1. Al12 Nb1 Ti1 W2 (space group Pmmm, no. 47), uniaxial [100] strain of +0.5%: DFT (PBEsol) average DOS within approximately ±0.4 eV of the Fermi level 0.353 states/eV per atom, strain energy 0.189 meV/atom, longitudinal stress in uniaxial tension (+) or compression (−) 0.774 GPa
2. Au1 Ni1 Zn10 (space group Imm2, no. 44): r2SCAN meta-GGA average DOS within approximately ±0.4 eV of the Fermi level 0.232 states/eV per atom
3. C8 Nb1 Si3 W4 (space group P3m1, no. 156): DFT (PBEsol) average DOS within approximately ±0.4 eV of the Fermi level 0.461 states/eV per atom
4. MgHg2Hf3Ti3Ag3 (space group Cmm2), -0.5% uniaxial strain along [010]: DFT (PBEsol) average DOS within approximately ±0.4 eV of the Fermi level 0.643 states/eV per atom, strain energy 0.154 meV/atom, longitudinal stress in uniaxial tension (+) or compression (−) -0.354 GPa
5. beta-Mn-type Mo3Al2C: DFT (PBEsol) average DOS within approximately ±0.4 eV of the Fermi level 0.665 states/eV per atom
6. Hf4Ag3AuCu16 (space group P-43m), at 1.5 GPa: r2SCAN meta-GGA average DOS within approximately ±0.4 eV of the Fermi level 0.415 states/eV per atom
7. Bi2 Ge3 Te6 (space group R3m, no. 160): BEEF-vdW average DOS within approximately ±0.4 eV of the Fermi level 0.246 states/eV per atom
8. Co6 Pd1 Pt5 (space group Immm, no. 71), ε_biax = +1.6% in the (001) plane: DFT (PBEsol) average DOS within approximately ±0.4 eV of the Fermi level 1.175 states/eV per atom, near-E_F spin polarization -58.86 %, highest spin moment of any atom 1.900 Bohr magnetons, average in-plane normal stress (+ tensile, − compressive) 4.683 GPa